Simulation summary

- adsorbed Ru(CO)₄ on the mixed Ru/Si-terminated (110) surface of CsCl-type RuSi with a precoverage of 4.1 I atoms per nm², 0.97 nm² cell: rev-vdW-DF2 minimum adsorbate–surface Ru–Si distance 2.44 Å, minimum Ru-Ru bond length between adsorbate and surface 2.89 Å, minimum adsorbate–surface C–Ru distance 2.10 Å, longest ruthenium-carbon bond length in the adsorbate 2.12 Å, longest carbon-oxygen bond length in the adsorbate 1.17 Å